At the r2SCAN+rVV10 level, BiLaO3 in R3c shows a calculated electronic band gap of 3.7 eV.
According to phonons alone in r2SCAN, at 300 K, Hf5N4 in R-3m has a r2SCAN electron mean free path at 300 K of 2.4 nm.
According to Boltzmann equation in r2SCAN, Ag2ZnSiTe3S in Cm has a Wigner coherence term as a fraction of the total lattice thermal conductivity at 300 K (r2SCAN, Boltzmann transport) of 12.47 %, a ratio of largest to smallest principal lattice thermal conductivity at 300 K from the phonon Boltzmann equation at the r²SCAN level of 1.45, a minimum principal component of κ_ph(300 K) from the BTE at the r²SCAN level of 0.67 W/m·K, a r2SCAN Boltzmann-equation mean phonon linewidth relative to frequency at 300 K of 4.67 % and an average lattice thermal conductivity at 300 K from the Boltzmann transport equation with r2SCAN of 0.83 W/m·K.
According to r2SCAN+rVV10, Mo3Nb in Fm-3m has a net spin moment of 0.0 μB/atom.
At the r2SCAN meta-GGA level, MgLi4 in R-3m shows a ΔE_f of 0.0 eV per atom.
At the r2SCAN with independent particles and HSE06's gap, where absorption reaches 1 per μm level, wolframite-type ScNbO4 in P2/c (remark: by direct transitions alone, 0.10 eV above the indirect gap) shows an E(α = 1 μm⁻¹) of 5.30 eV.
According to r2SCAN meta-GGA, the (01-12) surface of Ti2MgO4 in R3m has an E_surf of 1.4 J/m².
At the r2SCAN meta-GGA level, Ti3GeO8 in P2/m shows a r2SCAN-calculated ε_inf of 6.14.
According to Meep, on r2SCAN+rVV10, BiAu2Ca3 in Pnma has an ER of the wire-grid polarizer (WGP) at 365 nm of 20.9 dB and an optical transmission through the wire-grid polarizer (WGP) at 365 nm of 64 %.
At the HSE06 hybrid DFT level, AlZnAsSe in Pmn21 shows a calculated minimum vertical gap between the valence and conduction bands of 2.55 eV.
At the DD-r2SCANH level, CaB2C2 in I4/mcm shows a DD-r²SCANH E_g(min. direct) − E_g(fundamental) of 0.50 eV.
According to DFT (PBEsol), Zn5Ag in P-62m has a K_0 of 104 GPa.
At the Eliashberg theory (on r2SCAN's linear response, with PBEsol's spin-orbit correction) level, Ta2CuGa3 in P63/mmc shows a Sommerfeld coefficient γ (r2SCAN, SOC-corrected where applicable) of 2.29 mJ/(mol K²), an anisotropic Eliashberg Tc with the r2SCAN functional (incl. SOC correction, if any) of 0.0 K, a λ_e-ph of 0.14, a r2SCAN superconducting transition temperature from isotropic Eliashberg theory including any spin-orbit correction of 0.0 K, a λ⟨ω²⟩ (r2SCAN, with any SOC correction) of 48 meV² and a logarithmically averaged phonon energy ħω_log of 16.9 meV.
According to r2SCAN+rVV10, GaLaSe2 in Pm has a κ_L along the highest-κ direction at 300 K (r2SCAN, BTE) of 4.00 W/m·K.
At the r2SCAN meta-GGA level, Ni12Y2P7 in P-6 shows a V/N of 12 Å3/atom.
According to r2SCAN meta-GGA, IrKSe2 in R-3m has a K_0 of 63 GPa.
At the r2SCAN meta-GGA level, B2 PdCu in Pm-3m shows an intermediate-to-maximum principal plasma frequency ratio of 1, a solar absorptance α_s (flat surface) of 36 %, a visible light transmittance of a film 10 nm thick of 25 %, a localized surface plasmon resonance quality factor −ε_1/ε_2 at 633 nm of 0.39, a reflectivity at 633 nm of 62 % and a variation of reflectance R with polarisation at 633 nm of 0 points.
At the r2SCAN+D4 level, the (010) surface of Si2Te in Cmcm shows an E_surf of 0.1 J/m².
According to HSE06 hybrid DFT, grossite (Al4CaO7) has a calculated electronic band gap of 5.8 eV.
At the r2SCAN meta-GGA level, Ti2NbPd in Fm-3m (remark: the magnetic order is undecided) shows a net spin moment of 0.0 μB/atom.
According to r2SCAN meta-GGA, Al8ZrC7 in R-3m has a G-modulus of 131 GPa and an E of 315 GPa.
At the Boltzmann equation in r2SCAN level, Be2Sn2As3P in C2 shows a Wigner coherence term as a fraction of the total lattice thermal conductivity at 300 K (r2SCAN, Boltzmann transport) of 0.12 %, a ratio of largest to smallest principal lattice thermal conductivity at 300 K from the phonon Boltzmann equation at the r²SCAN level of 1.06, a minimum principal component of κ_ph(300 K) from the BTE at the r²SCAN level of 23.48 W/m·K, a r2SCAN Boltzmann-equation mean phonon linewidth relative to frequency at 300 K of 0.40 % and an average κ_L (r2SCAN, 300 K) of 24.4 W/m·K.
According to r2SCAN+D4, Sb8S3 in R-3m has a ρ of 5.76 g/cc, an E_hull (compound itself excluded from the hull) of 62 meV/atom and a density of states at the Fermi level of 0.05 per eV per atom.
At the r2SCAN meta-GGA level, the (230) surface of HgAg2SiSe4 in Pmn21 shows an E_surf of 0.2 J/m².